{"compound": "layered double perovskite CdCs4Sb2Cl12", "method": "r2SCAN+rVV10 and r2SCAN", "strongest infrared line [cm-1]": 212, "strongest infrared line's intensity [km/mol]": 1690, "total infrared intensity [km/mol]": 3742, "highest polar longitudinal frequency [cm-1]": 302}
{"compound": "Ba3Se2S", "space_group": "No. 71", "system": "T = 300 K", "method": "r2SCAN+rVV10", "cubic forces at classical thermal displacements percent of harmonic": 19, "four phonon percent of heat carrying phonons scattering": 9, "tunnelling percent of conductivity": 2}